Computed values

According to N12, Cs3FrI4 in Cmmm, No. 65 has an electron band mass of 0.35 m₀.
According to HSE06, Ag2MgO4Si in I-42m, No. 121 has an electron band mass of 0.39 m₀.
According to LAK, IrPTe in P213, No. 198 has an electron band mass of 1.06 m₀.
According to TASK, Be2CdHgSe4 in I-4, No. 82 has an electron band mass of 0.23 m₀.
According to r²SCAN+D3(BJ), MgZn2Cl6 in C2/m has an electron band mass of 0.47 m₀.
According to r2SCAN, Pb3S8Sn in R-3, No. 148 (remark: doubtful) has an electron band mass of 0.70 m₀.
According to PBEsol, BaGeLi2O4 in I-42m, No. 121 has an electron band mass of 0.45 m₀.
At the LDA level, Ga2InN4Y in P3m1, No. 156 shows an electron band mass of 0.14 m₀.
At the HSE06 level, KLiO2Tl2 in Cm, No. 8 shows an electron band mass of 0.48 m₀.
According to r²SCAN+D3(BJ), LuO6SbZr in P312, No. 149 has an electron band mass of 0.49 m₀.
At the EV93 level, Ag2Ga2S3Te in C2, No. 5 shows an electron band mass of 0.18 m₀.
According to LDA, MgTiIrIn in F-43m has an electron band mass of 2.00 m₀.
According to r2SCAN, O12PbSn7 in P1, No. 1 has an electron band mass of 0.97 m₀.
At the r2SCAN level, Ba2Mg2Se3S in Pmm2 shows an electron band mass of 0.48 m₀.
According to MS1, AsO6PSc2 in R3m, No. 160 (remark: doubtful) has an electron band mass of 2.60 m₀.
According to HLE17, ordered Cd0.25Zn0.75O in P-4m2, No. 115 has an electron band mass of 0.25 m₀.
According to r2SCAN, K6Au2Se3S in R3 has an electron band mass of 0.44 m₀.
At the PBEsol level, MgO3Pt in R3c, No. 161 shows an electron band mass of 2.11 m₀.
According to r2SCAN, Bi2MgO6 in P-31m, No. 162 has an electron band mass of 0.20 m₀.
According to r2SCAN, SSeTe2Zn4 in P3m1, No. 156 has an electron band mass of 0.15 m₀.
According to HLE16, AgAuCs2K2Sb2 in P-1, No. 2 has an electron band mass of 0.54 m₀.
At the r²SCAN+D3(BJ) level, Bi4GaIn3S4 in P1, No. 1 shows an electron band mass of 0.16 m₀.
According to HSE06, Mg3Pb3Se5Te in P3m1, No. 156 has an electron band mass of 0.62 m₀.
According to r2SCAN, ordered Sc0.8Ga0.2N in R-3m, No. 166 has an electron band mass of 0.34 m₀.
According to PBEsol, NaLiTeO4 in I-4 has an electron band mass of 0.65 m₀.
At the HSE06 level, ZnAlBO4 in I-4 shows an electron band mass of 0.44 m₀.
At the r2SCAN level, AlPbO3 in P-31m shows an electron band mass of 0.14 m₀.
At the HSE06 level, Ag2PbS2Se2Si in C2, No. 5 shows an electron band mass of 0.58 m₀.
At the r2SCAN level, NbO8TaY2 in P2, No. 3 shows an electron band mass of 3.64 m₀.
According to rVV10, Br6GaRh in C2, No. 5 (remark: doubtful) has an electron band mass of 2.14 m₀.
At the PBEsol level, Cl3I3In2Pb in P1, No. 1 shows an electron band mass of 0.88 m₀.
At the PBEsol level, Ga2In2N5Y in Imm2, No. 44 shows an electron band mass of 0.11 m₀.